DFT results

Q: What does transition-state theory on RPBE with r2SCAN+rVV10's prefactor give for a single Pt atom adsorbed on Cu(111) at a biaxial strain of −1.5% (remark: not checked against measurements; only a scale, as the barrier is under 3 kT)?
A: The rate per path of hopping in the easiest direction (25 °C) is 5e+11 s⁻¹, the rate per path of hopping in the easiest direction (100 °C) is 6.5e+11 s⁻¹, the rate per path of hopping in the easiest direction (250 °C) is 8.8e+11 s⁻¹ and the rate per path of hopping in the easiest direction (400 °C) is 1e+12 s⁻¹.